We ran r²SCAN on trigonal Ge1 K2 Sb2 Sn1 in P3m1 (superlattice with 1/1 periodicity) and found that its mean electron mass is 0.19 electron masses. We ran GGA-PBEsol on monoclinic Br1 Ca1 Cl1 in P2/m (superlattice with 1/1 periodicity) and found that its mean electron mass is 0.64 electron masses. We ran GGA-PBEsol on tetragonal S1 Te1 Zn2 in P-4m2 and found that its mean electron mass is 0.12 electron masses. We ran r²SCAN+D3(BJ) on NaCl-type SrSe and found that its mean electron mass is 0.39 electron masses. When monoclinic Y2TaNbO8 (yttrium tantalum niobium oxide) in P2 (superlattice with 1/1 periodicity) is calculated with SCAN (remark: doubtful), the mean electron mass is 2.71 electron masses. When hexagonal InAlO3 (indium aluminum oxide) in P63/mmc is calculated with GGA-PBEsol, the mean electron mass is 0.27 electron masses. When orthorhombic AlGaN2 (aluminum gallium nitride) in Pmn21 (superlattice with 4/4 periodicity) is calculated with GGA-PBE, the mean electron mass is 0.23 electron masses. We ran GGA-PBE on monoclinic Al1 B1 Ga1 P4 Sc1 in Pm (superlattice with 1/1 periodicity) and found that its mean electron mass is 0.46 electron masses. When monoclinic S2 Se1 Te1 Zn4 in Cm (superlattice with 1/1 periodicity) is calculated with LDA, the mean electron mass is 0.12 electron masses. We ran r²SCAN on trigonal Cd1 Hg1 S2 Se2 Zn2 in P3m1 (superlattice with 3/3 periodicity) and found that its mean electron mass is 0.12 electron masses. When tetragonal Sr2ZrTiO6 (strontium zirconium titanium oxide) in P4/mmm (superlattice with 2/2 periodicity) is calculated with GGA-PBEsol, the mean electron mass is 0.64 electron masses. When triclinic HfSnCl8 (hafnium tin chloride) in P-1 (superlattice with 2/2 periodicity) is calculated with PBE+D3(BJ) (remark: doubtful), the mean electron mass is 2.12 electron masses. We ran GGA-PBEsol on hexagonal Li1 S1 Sc1 Se1 in P-6m2 (superlattice with 1/1 periodicity) and found that its mean electron mass is 1.04 electron masses. We ran PBE+D3 on rhombohedral Cl2 I2 K1 Li2 Na1 in R3m (superlattice with 1/1 periodicity) and found that its mean electron mass is 0.40 electron masses. When orthorhombic As1 Ga1 In1 P1 in Pmm2 (superlattice with 3/3 periodicity) is calculated with r²SCAN+rVV10, the mean electron mass is 0.06 electron masses. We ran SCAN on tetragonal Ca2 Se1 Te1 in P4/mmm (superlattice with 1/1 periodicity) (remark: doubtful) and found that its mean electron mass is 0.36 electron masses. We ran GGA-PBE on cubic Ba1 Hf1 O6 Sn1 Sr1 in F-43m (superlattice with 1/1 periodicity) and found that its mean electron mass is 0.35 electron masses. We ran LDA on tetragonal TaN (tantalum nitride) in I41md and found that its mean electron mass is 0.45 electron masses. When hexagonal GaN (gallium nitride) in P63/mmc is calculated with GGA-PBEsol (remark: doubtful: it relaxed to a cell whose proportions differ from the given one's by over 8%), the mean electron mass is 0.15 electron masses. In experiments on GaN (wurtzite, P63mc), the electron mass is 0.2 m_e (300 K). We ran LDA on tetragonal Ba2 Se1 Te1 in P4/nmm (superlattice with 2/2 periodicity) (remark: doubtful) and found that its mean electron mass is 0.36 electron masses. We ran LDA on tetragonal BaSrCl4 (barium strontium chloride) in P4/mmm (superlattice with 1/1 periodicity) and found that its mean electron mass is 0.37 electron masses. We ran GGA-PBE on hexagonal Br1 Cd1 H1 O1 in P63mc and found that its mean electron mass is 0.25 electron masses. We ran GGA-PBEsol on tetragonal Mg3 S2 Se4 Zn3 in P-4m2 (superlattice with 1/1 periodicity) and found that its mean electron mass is 0.16 electron masses. When HfSiC2 in P63mc is calculated with GGA-PBEsol, the mean electron mass is 0.48 electron masses.